First-principles data

formula; space group; theory; remark; result
Sc5As2S; Pnma, orthorhombic; DFT-r2SCAN; -; formation energy -1.35 eV per atom
V2CoRh5; Pbam; DFT-r2SCAN; -; volume 13.1 Å³ per atom
NiMnSe4; P2/m, monoclinic; r²SCAN+rVV10; -; "plasma frequency 3.09 eV; rms Fermi velocity 4.94 ×10⁵ m/s; resistivity times mean free path 27.0 ×10⁻¹⁶ Ω m²; lowest plasma frequency 3.04 eV; highest plasma frequency 3.15 eV; resistivity times mean free path along best axis 26.3 ×10⁻¹⁶ Ω m²"
KNF6; R-3m, rhombohedral; DFT-r2SCAN; -; "mean Bader basin volume (K) 19.6 Å³; mean Bader basin volume (N) 3.7 Å³; mean Bader basin volume (F) 13.1 Å³"
YAg4Al2; I4/mmm; DFT-r2SCAN; -; "plasma frequency 4.80 eV; rms Fermi velocity 6.47 ×10⁵ m/s; resistivity times mean free path 15.2 ×10⁻¹⁶ Ω m²; lowest plasma frequency 4.42 eV; highest plasma frequency 4.99 eV; resistivity times mean free path along best axis 14.5 ×10⁻¹⁶ Ω m²"
CuCo2O4 (copper cobaltite); Cm, monoclinic; r²SCAN+U; -; "mean Bader basin volume (Cu) 9.1 Å³; mean Bader basin volume (Co) 8.0 Å³; mean Bader basin volume (O) 10.4 Å³"
CsTlCrCl6; P312, trigonal; r²SCAN+U+rVV10; -; "nearest neighbours (Cr–Cl) 2.35 Å; nearest neighbours (Tl–Cl) 2.82 Å; nearest neighbours (Cs–Cl) 3.42 Å"
Li6V2OF11; P1, triclinic; r²SCAN+U; -; hole mass (at 2° from [1−10]) 29 m_e
LaVF5; C2/c, monoclinic; r²SCAN+U; -; magnetic moment 0.43 μB per atom
Zn3TeO6 (trizinc tellurate); C2/c, monoclinic; DFT-r2SCAN; -; "hole mass (along [10−1]) 1.7 m_e; hole mass (along b) 1.8 m_e; hole mass (at 27° from the normal to the ab plane) 7.2 m_e"
C6H5N2Cl; P-1, triclinic; DFT-HSE06; -; "calculated least direct gap 3.54 eV; calculated band gap with spin-orbit coupling 3.50 eV"
Sc5Mg2Ni2Rh; P4/mbm, tetragonal; DFT-r2SCAN; metallic, and in good metals electrons carry most of the heat; "bulk over shear modulus 2.68; longitudinal sound speed 5.47 km/s; transverse sound speed 2.73 km/s; mean sound speed 3.06 km/s; Debye temperature 340 K; minimum lattice thermal conductivity 0.85 W/(m K)"